DFT results

| Formula | Space group | System | Theory | Remark | Result |
|---|---|---|---|---|---|
| zinc-blende Si$_{0.5}$Ge$_{0.5}$ | F-43m, #216 | carbon-vacancy pair ($\mathrm{C_{Si}}$–$\mathrm{V_{Ge}}$), an ordered alloy, net spin 1 μB at charge -1 and 0 μB at charge -2 | DFT-HSE06 | the same atoms are lower as another defect; such energies were too low in their lab check | vertical emission energy if radiative (electron capture at charge -1) 0.10 eV; vertical photoionization energy (electron release from charge -2) 0.41 eV; vertical emission energy if radiative (hole capture at charge -2) 0.68 eV; vertical photoionization energy (hole release from charge -1) 0.99 eV |
| m-HfO$_2$ | - | carbon-lanthanum pair ($\mathrm{C_{O}}$–$\mathrm{La_{Hf}}$), on the O site with 3 Hf neighbours at a mean 2.08 Å, net spin 0 μB at charge +3 and 1 μB at charge +2 | DD-r2SCAN | it has rearranged away from the named sites; such values missed their lab check | vertical emission energy if radiative (electron capture at charge +3) 1.80 eV; vertical photoionization energy (electron release from charge +2) 4.77 eV |
| indium gallium zinc oxide (InGaZnO$_4$) | P2/m, #10 | tungsten-vacancy pair ($\mathrm{W_{In}}$–$\mathrm{V_{Zn}}$), with its cations ordered, on the In site with 6 O neighbours at a mean 2.19 Å, net spin 1 μB at charge +2 and 0 μB at charge +1 | DD-r2SCAN | such values missed their lab check | vertical emission energy if radiative (electron capture at charge +2) 1.42 eV; vertical photoionization energy (hole release from charge +2) 2.66 eV |
| β-Si$_3$N$_4$ | - | tantalum interstitial defect ($\mathrm{Ta_{i}}$), net spin 3 μB at charge +2 and 2 μB at charge +1 | HISS | such values missed their lab check | vertical emission energy if radiative (electron capture at charge +2) 2.23 eV; vertical photoionization energy (electron release from charge +1) 3.51 eV; vertical emission energy if radiative (hole capture at charge +1) 3.12 eV; vertical photoionization energy (hole release from charge +2) 4.40 eV |
| 2H-MoS2 | P63/mmc | Ti on Mo's site, net spin 0 μB at charge 0 and 1 μB at charge -1 | DD-r2SCAN | such values missed their lab check | vertical emission energy if radiative (electron capture at charge 0) 1.17 eV; vertical photoionization energy (electron release from charge -1) 1.19 eV; vertical emission energy if radiative (hole capture at charge -1) 0.18 eV; vertical photoionization energy (hole release from charge 0) 0.19 eV |
| 2H-AlN | - | calcium-vacancy pair ($\mathrm{Ca_{Al}}$–$\mathrm{V_{Al}}$), net spin 2 μB at charge +2 and 1 μB at charge +1 | DFT-HSE06 | the same atoms are lower as another defect; such energies were too low in their lab check | vertical emission energy if radiative (electron capture at charge +2) 4.20 eV; vertical photoionization energy (hole release from charge +2) 1.39 eV |
| rhombohedral AlLaO$_3$ | - | aluminum vacancy ($\mathrm{V_{Al}}$), net spin 1 μB at charge -2 and 0 μB at charge -3 | DD-r2SCAN | one charge is never the lowest (negative U); such values missed their lab check | vertical emission energy if radiative (electron capture at charge -2) 3.38 eV; vertical photoionization energy (electron release from charge -3) 5.90 eV; vertical emission energy if radiative (hole capture at charge -3) 0.35 eV; vertical photoionization energy (hole release from charge -2) 2.86 eV |
| ordered Hf$_{0.5}$Zr$_{0.5}$O$_2$ | Pc, #7 | yttrium-hydrogen pair ($\mathrm{Y_{Zr}}$–$\mathrm{H_{i}}$), net spin 1 μB at charge -1 and 0 μB at charge -2, in a metastable form at charge -1 | DFT-HSE06 | one charge is never the lowest (negative U); the host also self-traps holes; such energies were too low in their lab check | vertical emission energy if radiative (hole capture at charge -2) 0.63 eV; vertical photoionization energy (hole release from charge -1) 4.96 eV |
| diamond (C) | - | silicon-hydrogen pair ($\mathrm{Si_{C}}$–$\mathrm{H_{i}}$), net spin 1 μB at charge 0 and 0 μB at charge -1, in a metastable form at charge 0 | DFT-r2SCAN | the pair isn't bound at some charges; such energies were too low in their lab check | vertical emission energy if radiative (electron capture at charge 0) 1.27 eV; vertical photoionization energy (electron release from charge -1) 1.97 eV; vertical emission energy if radiative (hole capture at charge -1) 2.38 eV; vertical photoionization energy (hole release from charge 0) 3.09 eV |
| diamond cubic Si | - | zinc-carbon pair ($\mathrm{Zn_{Si}}$–$\mathrm{C_{i}}$), net spin 0 μB at charge 0 and 1 μB at charge -1, in a metastable form at charge 0 | DFT-r2SCAN | the same atoms are lower as another defect; such energies were too low in their lab check | vertical emission energy if radiative (electron capture at charge 0) 0.35 eV; vertical photoionization energy (electron release from charge -1) 0.46 eV; vertical emission energy if radiative (hole capture at charge -1) 0.31 eV; vertical photoionization energy (hole release from charge 0) 0.42 eV |
| zinc-blende GaAs | F-43m | O on As's site next to a vacancy of As, net spin 0 μB at charge +2 and 1 μB at charge +1, in a metastable form at charge +2 | HISS | one charge is never the lowest (negative U); such values missed their lab check | vertical emission energy if radiative (electron capture at charge +2) 0.63 eV; vertical photoionization energy (electron release from charge +1) 1.59 eV; vertical emission energy if radiative (hole capture at charge +1) 0.13 eV; vertical photoionization energy (hole release from charge +2) 1.09 eV |
| 4H-SiC | P63mc | Al on C's site, on the quasi-cubic site of C, net spin 1 μB at charge +4 and 2 μB at charge +3 | HISS | it has rearranged away from the named sites; the spin is unsure; an unsure charge correction; such values missed their lab check | vertical emission energy if radiative (electron capture at charge +4) 1.90 eV; vertical photoionization energy (hole release from charge +4) 1.78 eV |
| monoclinic ZrO$_2$ | - | arsenic at the oxygen position ($\mathrm{As_{O}}$), on the O site with 4 Zr neighbours at a mean 2.21 Å, net spin 0 μB at charge +5 and 1 μB at charge +4, in a metastable form at charge +5 | HISS | it has rearranged away from the named sites; one charge is never the lowest (negative U); an unsure charge correction; the host also self-traps holes; such values missed their lab check | vertical emission energy if radiative (hole capture at charge +4) 0.42 eV; vertical photoionization energy (hole release from charge +5) 5.27 eV |
| sapphire (Al$_2$O$_3$) | - | technetium at the aluminum position ($\mathrm{Tc_{Al}}$), net spin 1 μB at charge +3 and 2 μB at charge +2 | HISS | such values missed their lab check | vertical emission energy if radiative (electron capture at charge +3) 7.75 eV; vertical photoionization energy (hole release from charge +3) 1.70 eV |
| periclase (MgO) | - | rhodium at the magnesium position ($\mathrm{Rh_{Mg}}$), net spin 0 μB at charge +1 and 1 μB at charge 0 | HISS | such values missed their lab check | vertical emission energy if radiative (electron capture at charge +1) 1.79 eV; vertical photoionization energy (electron release from charge 0) 5.29 eV; vertical emission energy if radiative (hole capture at charge 0) 2.52 eV; vertical photoionization energy (hole release from charge +1) 6.02 eV |
| bixbyite Y$_2$O$_3$ | - | silicon at the yttrium position ($\mathrm{Si_{Y}}$), on the Y site with 6 O neighbours at a mean 2.28 Å, net spin 1 μB at charge +2 and 0 μB at charge +1 | DD-r2SCAN | such values missed their lab check | vertical emission energy if radiative (electron capture at charge +2) 3.97 eV; vertical photoionization energy (electron release from charge +1) 6.68 eV |
| tetragonal TiSrO$_3$ | - | ruthenium at the titanium position ($\mathrm{Ru_{Ti}}$), net spin 3 μB at charge +1 and 2 μB at charge 0 | DFT-HSE06 | depends on the cell's size; may include a distortion of the host itself; such energies were too low in their lab check | vertical emission energy if radiative (electron capture at charge +1) 0.57 eV; vertical photoionization energy (electron release from charge 0) 2.34 eV; vertical emission energy if radiative (hole capture at charge 0) 1.02 eV; vertical photoionization energy (hole release from charge +1) 2.79 eV |
| bixbyite In2O3 | Ia-3 | Ti on In's site next to a vacancy of In, on the In site with 6 O neighbours at a mean 2.18 Å and the In site with 6 O neighbours at a mean 2.19 Å, net spin 1 μB at charge -1 and 0 μB at charge -2, in a metastable form at charge -1 | DFT-r2SCAN | one charge is never the lowest (negative U); the host also self-traps holes; such energies were too low in their lab check | vertical emission energy if radiative (hole capture at charge -2) 0.41 eV; vertical photoionization energy (hole release from charge -1) 1.63 eV |
| zinc-blende BN | - | titanium at the boron position ($\mathrm{Ti_{B}}$), net spin 0 μB at charge +1 and 1 μB at charge 0 | HISS | such values missed their lab check | vertical emission energy if radiative (electron capture at charge +1) 2.65 eV; vertical photoionization energy (electron release from charge 0) 3.80 eV; vertical emission energy if radiative (hole capture at charge 0) 2.85 eV; vertical photoionization energy (hole release from charge +1) 4.00 eV |
| Si2N2O | Cmc21 | B on Si's site, net spin 1 μB at charge 0 and 0 μB at charge -1 | DFT-r2SCAN | such energies were too low in their lab check | vertical emission energy if radiative (electron capture at charge 0) 4.42 eV; vertical photoionization energy (hole release from charge 0) 1.20 eV |
| zinc-blende GaP | F-43m | interstitial H, net spin 0 μB at charge +1 and 1 μB at charge 0, in a metastable form at charge +1 | HISS | one charge is never the lowest (negative U); such values missed their lab check | vertical emission energy if radiative (electron capture at charge +1) 0.67 eV; vertical photoionization energy (electron release from charge 0) 1.55 eV; vertical emission energy if radiative (hole capture at charge 0) 0.99 eV; vertical photoionization energy (hole release from charge +1) 1.87 eV |
| HfSiO4 | I41/amd | Mn on Hf's site, net spin 4 μB at charge -1 and 5 μB at charge -2 | DD-r2SCAN | such values missed their lab check | vertical emission energy if radiative (electron capture at charge -1) 3.67 eV; vertical photoionization energy (electron release from charge -2) 6.47 eV; vertical emission energy if radiative (hole capture at charge -2) 2.11 eV; vertical photoionization energy (hole release from charge -1) 4.91 eV |
| cubic GaSb | - | antimony vacancy ($\mathrm{V_{Sb}}$), net spin 0 μB at charge +1 and 1 μB at charge 0 | HISS | one charge is never the lowest (negative U); such values missed their lab check | vertical emission energy if radiative (electron capture at charge +1) 0.15 eV; vertical photoionization energy (electron release from charge 0) 0.85 eV; vertical emission energy if radiative (hole capture at charge 0) 0.23 eV; vertical photoionization energy (hole release from charge +1) 0.93 eV |
| low quartz (SiO$_2$) | - | nitrogen-fluorine pair ($\mathrm{N_{O}}$–$\mathrm{F_{i}}$), net spin 1 μB at charge -1 and 0 μB at charge -2 | DD-r2SCAN | it has rearranged away from the named sites; the pair isn't bound at some charges; such values missed their lab check | vertical emission energy if radiative (electron capture at charge -1) 1.39 eV; vertical photoionization energy (electron release from charge -2) 5.60 eV; vertical emission energy if radiative (hole capture at charge -2) 4.99 eV; vertical photoionization energy (hole release from charge -1) 9.19 eV |
| monoclinic Ga$_2$O$_3$ | - | strontium at the gallium position ($\mathrm{Sr_{Ga}}$), on the Ga site with 6 O neighbours at a mean 2.00 Å, net spin 2 μB at charge +1 and 1 μB at charge 0, in a metastable form at charge 0 | DFT-HSE06 | the same atoms are lower as another defect; such energies were too low in their lab check | vertical emission energy if radiative (electron capture at charge +1) 2.28 eV |
| hexagonal GaN | - | phosphorus-hydrogen pair ($\mathrm{P_{N}}$–$\mathrm{H_{i}}$), net spin 1 μB at charge 0 and 0 μB at charge -1, in a metastable form at charge 0 | DFT-HSE06 | one charge is never the lowest (negative U); such energies were too low in their lab check | vertical emission energy if radiative (electron capture at charge 0) 0.52 eV; vertical photoionization energy (electron release from charge -1) 2.10 eV; vertical emission energy if radiative (hole capture at charge -1) 1.11 eV; vertical photoionization energy (hole release from charge 0) 2.69 eV |
| rutile GeO$_2$ | P4$_2$/mnm, #136 | copper at the germanium position ($\mathrm{Cu_{Ge}}$), net spin 4 μB at charge +1 and 3 μB at charge 0 | DFT-HSE06 | such energies were too low in their lab check | vertical emission energy if radiative (electron capture at charge +1) 2.60 eV; vertical photoionization energy (hole release from charge +1) 1.17 eV |